Computed values

## Si–H oxidation reaction of Si(OH)3-H with the ClO⁻ ion in aqueous solution, 1 M etchant, +3 explicit H2O, multi-step oxidation
B3LYP-D4/C-PCM results
remark: this method missed its lab check; only the oxidant's O transfer was searched, and its Cl transfer may be much faster
ΔG at 25 °C from the lower to the upper of the two points defining the ωB97M-V barrier: 56.4 kJ/mol

## amorphous In-Ga-O with In:Ga = 1:1, O atom (bonded to 2 In and 1 Ga; 1.44 Å from the defect) at interstitial H (charge +1; as a hydroxyl; nearest metals Ga at 2.4 Å, Ga at 2.7 Å, In at 2.8 Å, In at 2.8 Å and In at 2.8 Å)
DFT (r2SCAN) results
remark: not checked against measurements; a learned potential made the glass; without the cell's charged background, about 0.2 eV higher per unit of positive charge; with the core hole its sign may differ
initial-state contribution to the O 1s binding energy shift from the average over O atoms in the defect-free film: 0.32 eV
O 1s BE shift (initial state only, same atom, defective minus pristine): 0.75 eV